Computed values

Crystal  Symmetry  Theory  Result
Ti6Mn5Co  Immm  r²SCAN  average volume of titanium atoms by Bader partitioning 10.2 Å3; average volume of manganese atoms by Bader partitioning 16.6 Å3; average volume of cobalt atoms by Bader partitioning 17.3 Å3
Y3ScAs4  Cmmm  r²SCAN  average volume of yttrium atoms by Bader partitioning 15.4 Å3; average volume of scandium atoms by Bader partitioning 11.7 Å3; average volume of arsenic atoms by Bader partitioning 32.9 Å3